DFT results

r²SCAN run on Ca5Pd2Ge in I4/mcm finished: E_f = -0.63 eV per atom
r²SCAN run on GeVSe in P4/nmm, tetragonal finished: V/N = 16.8 A^3/atom
GGA-PBE run on CsY3Te4 in R-3m finished: V/N = 34.8 A^3/atom
r2SCAN+rVV10 run on SnPbF8 in Pmma, orthorhombic finished: D_calc = 6.49 g/cm3, energy relative to competing phases = 3 meV per atom, atomisation energy per atom = 3.75 eV per atom
BEEF-vdW run on Ni4La3Si4 in I4/mmm, tetragonal, compare: mixture finished: DFT formation energy E_form (BEEF-vdW) = -0.709 eV per atom, BEEF-vdW ensemble spread in E_form = 0.089 eV per atom, spread of ΔE = E − E(competing-phase mixture) = 32 meV per atom, ensemble probability of stability against decomposition into its competing phases = 25 %
GGA-PBE run on Pd grown at 0.5 ML/s on Pd(100) held at 385 K finished: terrace migration barrier = 0.730 eV, barrier for diffusion down a step = 0.856 eV
HSE (25% exact exchange in Si, 33% in Ge) defect energies with mass action run on Si, doped with 10^16.2 cm⁻³ Ga, grown at 450 °C (remark: an upper limit) finished: log₁₀(compensating charge density/cm⁻³) = 12
r2SCAN+rVV10 run on PbNa2F6 in P42/mnm, tetragonal finished: V/N = 14.6 A^3/atom